DFT results

| compound | system | functional | remark | [E(P↑) − E(P↓)]/A [J/m2] |
|---|---|---|---|---|
| a shorted capacitor of polar (Pca21) Hf0.5Zr0.5O2 (001) between Ti-ended TiN(111) electrodes | 8 cation planes thick, ordered alloy, rock-salt TiN strained to fit the film, abrupt single-domain model, polarization counted from cubic fluorite, with 1 O removed for each outermost cation at its top interface | PBEsol on r2SCAN+rVV10 geometries | not checked against measurements; an energy is sensitive to spin | 0.03 |